| Crystal | Symmetry | System | Theory | Remark | Result |
|---|---|---|---|---|---|
| Hf2ZrRh | P4/mmm, tetragonal | - | vdW-DF-cx | - | density of states within about 0.4 eV of the Fermi level 0.996 states/eV per atom |
| Na | Im-3m | Cd substituting for Na, 1 in 32 | DFT-r2SCAN | - | density of states within about 0.4 eV of the Fermi level 0.469 states/eV per atom |
| RuIr6Ga | P4/mmm, tetragonal | B_i (q = 0), 32-atom supercell | DFT-r2SCAN | - | density of states within about 0.4 eV of the Fermi level 0.628 states/eV per atom |
| Ta2Ru5Al3 | P-1, triclinic | - | DFT-HSE06 | - | density of states within about 0.4 eV of the Fermi level 0.304 states/eV per atom |
| Ta2CoNi5Al4 | I4/mmm | - | DFT-r2SCAN | doubtful: the average over energy may be far from the value at the Fermi level itself, and can even change the other way | density of states within about 0.4 eV of the Fermi level 0.663 states/eV per atom |
| LaYPd4Al2 | P-6m2, hexagonal | Ga_Al, site fraction 1/8 | OFR2 | - | density of states within about 0.4 eV of the Fermi level 0.547 states/eV per atom |
| Ru3AuAl4 | Pmmm, orthorhombic | - | SCAN+rVV10 | - | density of states within about 0.4 eV of the Fermi level 0.240 states/eV per atom |
| Y4AsSe3 | Pm-3m, cubic | Gd_Y (next to 2 As and 4 Se), site fraction 1/16 | DFT-HSE06 | - | density of states within about 0.4 eV of the Fermi level 0.395 states/eV per atom; spin polarisation near the Fermi level 1.80 %; net spin moment of the cell 7.444 μB; largest spin moment on one atom 7.137 μB |
| ZrTiSe3Te | P3m1, trigonal | v_Te (q = 0), 54-atom supercell | r²SCAN+D3(BJ) | - | density of states within about 0.4 eV of the Fermi level 0.374 states/eV per atom |
| Pd4Cu5 | Immm, orthorhombic | v_Cu (q = 0) (next to 8 Cu and 4 Pd), 27-atom supercell | rev-vdW-DF2 | - | density of states within about 0.4 eV of the Fermi level 0.675 states/eV per atom |
| Mg4LaY | F-43m | Li substituting for Mg, 1 in 32 | MS1 | - | density of states within about 0.4 eV of the Fermi level 0.953 states/eV per atom |
| ZrTiVN3 | P3m1 | C substituting for N (next to 3 Ti and 3 V), 1 in 12 | DFT-r2SCAN | - | density of states within about 0.4 eV of the Fermi level 0.448 states/eV per atom |